First-principles data

formula, space group, system, method, result
In3PAs2, Pmm2, -, r2SCAN, length of lattice vector a 4.273 Å; lattice parameter b 12.82 Å; unit-cell edge length c 6.031 Å; mass density 5.278 g/cm3; mean NN distance 2.598 Å; mean separation ⟨d⟩ between arsenic and its 4 closest neighbors 2.636 Å
strontium disilicide, "P4₃32, cubic", "Al_{Si} center, 1 out of 16", r2SCAN, length of lattice vector a 6.564 Å; average of the 3 shortest interatomic distances from the doping site 2.458 Å; atomic volume change ΔΩ/Ω0 0.946 %